compound & space group & system & theory & remark & result \\
\hline
La11InGa20O48 & F222 & (011) surface & r2SCAN & may be polar & γ_surf 1.7 J m-2 \\
MnW17Se36 & Amm2 & - & HSE06+D3 & the magnetic order is undecided & magnetic moment per atom 0.0 μB per atom \\
delafossite CuGaO2 & R-3m & - & r2SCAN & - & electron effective mass in the lightest direction 0.40 m_0; electron effective mass in the heaviest direction 0.58 m_0; splitting between the lowest and next conduction bands at the conduction band minimum 4.19 eV; closest approach in energy of the next band to the lowest conduction band in the vicinity of the CBM 3.98 eV; splitting between the spin-up and spin-down conduction band minima 0.00 eV; hole effective mass in the lightest direction 1.59 m_0 \\
Al2SiTe & I-42d & rhodium interstitial & r2SCAN, against HSE06's band edges & - & defect donor level below the conduction band edge 1.18 eV; acceptor level above the VBM 1.03 eV; energy separation between the deepest defect level and the nearest band edge 0.56 eV \\
(331)-oriented Cu2ZrIn surface & Fm-3m & - & r2SCAN & - & γ_surf 1.6 J m-2 \\
Cs2Rb4O & I4/mmm & - & r2SCAN & - & bulk modulus B0 3 GPa \\
(10-10)-oriented Fe3GaN surface & R-3m & - & r2SCAN & - & γ_surf 1.6 J m-2 \\
(20-21)-oriented Sc6In2O surface & P-3m1 & - & r2SCAN & on (20−21), next to Sc, at a higher saddle than the lowest, with the bond at 1.35 Å & ETS(N2 dissociation, r²SCAN) -1.359 eV \\